Compound	Space group	System	Method	Estimated E_C − E_5d(Ce³⁺) [eV]
trigonal Li2SrO2	P-3m1, trigonal	-	r2SCAN+U, at the ground state's structure	0.93
orthorhombic KGdF4	-	-	PBEsol, at the ground state's structure	0.56
orthorhombic LaLu(BO3)2	Pmc2_1, orthorhombic	-	r2SCAN+U, at the ground state's structure	0.11
monoclinic Gd2MgB4O10	P2_1/c, monoclinic	-	r2SCAN+U, at the ground state's structure	0.75
Li4Sr2YAlSiN6	Cm	-	r2SCAN+U, at the ground state's structure	0.28
trigonal Ca2YB2N4Cl	P-3m1, trigonal	-	PBEsol, at the ground state's structure	0.35
cubic LiBa4Lu3H6O6	Im-3m, cubic	-	r2SCAN+U, at the ground state's structure	0.03
LaYB2O6	P-1	-	PBEsol, at the ground state's structure	0.78
tetragonal Y2NF3	I-42d, tetragonal	-	r2SCAN+U, at the ground state's structure	0.42
triclinic Li3SrSiO3N	P-1, triclinic	-	r2SCAN+U, at the ground state's structure	1.67
monoclinic CaY(BO3)(CO3)	P2/c, monoclinic	-	PBEsol, at the ground state's structure	0.65
tetragonal Ba3GeO5	I4/mcm, tetragonal	-	r2SCAN+U, at the ground state's structure	0.96
Ba8Sr8Y8Al5Si3O37N3	P1	site: Y1	PBEsol, at the ground state's structure	0.74
rhombohedral LaLuI6	R3, rhombohedral	-	r2SCAN+U, at the ground state's structure	0.71
tetragonal Sr3GeO5	P4/ncc, tetragonal	-	r2SCAN+U, at the ground state's structure	0.16
monoclinic Y2AlSiO5N	C2, monoclinic	-	r2SCAN+U, at the ground state's structure	0.17